First-principles data

Ta(CH3O)4(NH)* on the N-terminated ε-TaN(10-11) surface | rev-vdW-DF2 | shortest interfacial Ta–N bond, adsorbate Ta to surface N: 2.08 Å | shortest Ta-Ta bond length at the adsorbate/surface interface: 2.88 Å | shortest interfacial O–Ta bond, adsorbate O to surface Ta: 2.05 Å | shortest interfacial N–Ta bond, adsorbate N to surface Ta: 2.17 Å | max. Ta-O bond length (adsorbate): 2.24 Å | max. C-O bond length (adsorbate): 1.44 Å
(0001) surface of α-quartz SiO2 with 9.7 F per nm², etch step (*O)SiF3 + Cl(g) → *O• + SiClF3(g) (Cl• breaking the last Si-O back bond, from the Si side; once the site has reacted with 1 HF), in-plane supercell area: 1.44 nm2 | HSE06-D3(BJ)//r2SCAN+rVV10 with a ωB97M-V cluster correction (remark: r2SCAN+rVV10 missed its lab check on barriers; semilocal DFT tends to lower or remove radicals' barriers) | activation energy from the adsorbed state: 1.76 eV | E_a,rev (from the adsorbed products): 0.56 eV | overall energy barrier, desorption included (largest energy rise from any state to any later state): 1.76 eV
the gas-phase abstraction MoCl4 + GeH3 → MoCl3 + GeH3Cl | ωB97X-D3(BJ) | Hirshfeld stockholder charge on the first product's molybdenum atom: 0.56 e | r_Ge–Cl (new bond in product 2): 2.15 Å | Mayer bond order (MBO) of the newly formed Ge–Cl bond in the second product: 1.01 | Hirshfeld atomic charge of Ge in the second reaction product: 0.33 e
InGaZnO4 (space group R3m) with 1% H substitution on the O sublattice (4.9×10²⁰ cm⁻³), crystal with Ga and Zn in separate layers, periodic array of neutral dopants, site beside 1 Ga and 3 Zn, at the undoped r2SCAN lattice, site symmetry 3m | r²SCAN (remark: not checked against measurements) | mean nearest-neighbour distance of hydrogen: 2.099 Å | minimum nearest-neighbour distance of H: 1.900 Å | d_max(H–NN): 2.695 Å | off-site displacement of the hydrogen atom: 0.39 Å | avg. NN bond length of the replaced host atom (undoped): 1.988 Å
gas-phase dissociative ionization e⁻ + Ti(NMe2) → Ti + NMe2⁺ (rearranged) + 2 e⁻ | CCSD(T)//ωB97X-D3(BJ) (remark: not checked against measurements; a ground state's spin is unsure) | minimum energy thermochemically required for the reaction at 0 K: 8.55 eV
TiN (space group Fm-3m), free-standing 5.08 nm thick (100) film, 24 atomic layers, 300 K, current along [011] | RPBE on rescaled r2SCAN geometries (remark: not checked against measurements) | width-normalized ballistic conductance at ΔE_F = -0.2 eV: 71.9 G₀/nm | width-normalized ballistic conductance at ΔE_F = -0.1 eV: 75.7 G₀/nm | width-normalized ballistic conductance at ΔE_F = +0.1 eV: 81.1 G₀/nm | width-normalized ballistic conductance at ΔE_F = +0.2 eV: 85.1 G₀/nm
4H-SiC (space group P6_3mc), titanium-magnesium pair (Ti_Si–Mg_Si), 4H polytype, charge -1, C1 symmetry, local vibrational mode: the 3rd highest of 4, mostly of atoms other than the defect's Mg, in a phonon gap | r²SCAN (remark: its lab check passed, but had no case like this) | vibrational frequency in the harmonic approximation: 678 cm⁻¹ | ω_harm (²⁶Mg substituted for ²⁴Mg at the defect Mg): 676 cm⁻¹ | harmonic frequency with ¹³C replacing one ¹²C atom 2.06 Å from the defect's Mg: 662 cm⁻¹
β-Si3N4(0001) with NH2 and NH coverages of 6.0 and 6.0 nm⁻², etch step (*N)2(*NH)Si(OH) + HF(g) + H2O(g) → (*N)2SiF(OH)···*NH2 + H2O(g) (HF adding across the Si-N back bond (to *NH), with H2O as the proton's relay), lateral cell size: 1.50 nm² | RPBE//r2SCAN+rVV10 (remark: r2SCAN+rVV10 missed its lab check on barriers; a proton is already shared or passed in the adsorbed state) | E_a from the start of the path: 1.50 eV
aqueous conversion of [Cd(C2H7NO)2(H2O)2]²⁺ (distorted octahedral, singlet, ligand bound by 2 alcohol OH and 2 amine N, protonated at coordinated alcohol O ×2) to [Cd(C2H7NO)2(H2O)3]²⁺ (octahedral, singlet, ligand bound by 1 alcohol OH and 2 amine N, protonated at alcohol O and coordinated alcohol O), balanced by liquid water; ligand, in any protonation state: ethanolamine | r2SCAN-D4/SMD//B3LYP-D4 with no outer waters (remark: not checked against measurements) | ΔG°(25 °C): 10.2 kJ/mol
freestanding (010)-oriented Hf0.5Zr0.5O2 thin film 6 cation layers thick, cut from the ferroelectric orthorhombic Pca2_1 phase, polar axis c, Hf and Zr in alternate planes, 2×1 cell, bare, doped with 1 Ge for Hf per 53 Å² cell, dopants in the middle layers | r2SCAN+rVV10 (remark: not checked against measurements; the k-mesh can miss a band edge) | higher of the two faces' vacuum levels minus the valence band edge energy: 8.14 eV | depth of the valence band maximum below the lower of the two surface vacuum levels: 7.90 eV | E_vac − E_CBM at the surface with the higher vacuum level: 4.38 eV | electron affinity of the surface with the lower vacuum level: 4.14 eV | calculated E_gap (counting any surface states): 3.76 eV
amorphous mixed oxide of indium, gallium and zinc in the atomic proportions 4:1:1, In atom (bonded to 6 O; to 5 O without the defect; 3.90 Å from the defect) at an O vacancy with one H 2.5 Å away (charge -1; as H on metal; the missing O was bonded to 4 In; the metals nearest to the vacant site are In at 1.9 Å, In at 2.0 Å, In at 2.0 Å, In at 2.4 Å and In at 3.7 Å) | LAK on r2SCAN geometries (remark: such values missed their lab check, which had only other elements; a learned potential made the glass; the structure isn't a minimum in HSE06; it may ionize in a larger cell; metals trap two of the electrons, and in HSE06 such forms are almost never as stable as charge +1; includes a lasting rearrangement of the glass) | ¹¹⁵In C_Q: -202 MHz
(CH3)3CNH2* → CH3C(CH2)(CH3)NH2* + H*, Ir(111), 2.5 Me-amd nm⁻² precoverage, 1.61 nm² cell, Me-amd: N,N'-dimethylacetamidinate | harmonic transition-state theory on rev-vdW-DF2 (remark: this method missed its lab check on clean surfaces' barriers; any barrier to entering the layer is left out; may be too fast, as any rise to the separated fragments isn't counted) | decadic logarithm of the reactive sticking coefficient at 300 °C in the absence of blocking by the layer: -3.5